DFT results

[HSE06+D3(BJ)] ZrSn3S5Se3 (P3m1), Te substituting for S (site 3 of 5), 1 in 15: calculated max. energy gap near E_F = 1.211 eV, calculated E_LUMO − E_HOMO = 1.211 eV
[HSE06] hexagonal HfZrNbN3 (P-6m2, no. 187), Ti_Hf center, 1 out of 8: density of states N(E) averaged over approximately E_F ± 0.4 eV = 0.158 states/eV per atom